Computed values

1. MgLa2Zn3 (P4/mmm), +3% shear strain between [110] and [001]: SevenNet-0 (machine-learned potential) total energy per atom referenced to zero strain 1.016 meV per atom, τ 0.439 GPa
2. CoNiSi2 (Pmc21), +1% biaxial strain in the (001) plane: GFN1-xTB (tight binding) total energy per atom referenced to zero strain 1.366 meV per atom, average in-plane stress (tensile positive) 1.491 GPa
3. SnGeSeTe (R3m), +1% biaxial strain in the (10-10) plane: DFT (PBEsol) total energy per atom referenced to zero strain 1.227 meV per atom, average in-plane stress (tensile positive) 0.764 GPa
4. orthorhombic ordered Sn0.4Ge0.6Se (Immm, #71), +3% (001) biaxial strain: vdW-DF2 total energy per atom referenced to zero strain 12.74 meV per atom, average in-plane stress (tensile positive) 2.365 GPa
5. rh-In2O3, [1-100], [11-20] shear strain component = +6.75%: PET-MAD-S 1.6 (machine-learned potential) total energy per atom referenced to zero strain 12.71 meV per atom, τ 4.747 GPa
6. trigonal Mo3NbCN3 (P3m1, #156), +1.6% (0001) biaxial strain: SevenNet-0 (machine-learned potential) total energy per atom referenced to zero strain 8.516 meV per atom, average in-plane stress (tensile positive) 7.619 GPa
7. rhombohedral Tl4CdP4Se (R3m, #160), +1.2% uniaxial strain parallel to [1-100]: DFT (PBEsol) total energy per atom referenced to zero strain 0.725 meV per atom, uniaxial stress σ (positive in tension) 0.769 GPa
8. alpha-Fe2O3 (R-3c, #167), [11-20], [0001] shear strain component = +2.25%: MACE-MPA-0 (machine-learned potential) total energy per atom referenced to zero strain 1.126 meV per atom, τ 1.472 GPa